DFT results

- RbCoCl4 (I4_1/a, no. 88): r2SCAN+U crystal density 2.56 g cm⁻³, decomposition energy (negative if stable) 62 meV atom⁻¹
- FeNi2Sn2 (P3m1): r²SCAN mean atomic volume 15.9 A^3/atom
- CrOsBr8 (P2): r2SCAN+rVV10 total magnetic moment per atom 0.00 Bohr magnetons per atom
- BaZn4 (I4/mmm, no. 139): r²SCAN formation energy -0.19 eV/atom